Simulation summary

compound & system & method & remark & core-level Co 2p3/2 binding energy (from the Fermi level, calibrated to one measured line) [eV] \\
\hline
bare Co(0001) & surface Co atom (bonded to 9 Co, and to C of the adsorbate; 0.1 Å above the adsorbate-free surface's top heavy atom; one of 3 alike) beside reacted CF2 (split into CF (on Co) and F (on Co)), coverage 1.19 per nm² & PBEsol ΔSCF on r²SCAN+rVV10 geometries & its lab check passed, but had no case like this; its calibration, in a metal, may not carry over; other products may be lower; about the mean of a spin-split line & 778.30 \\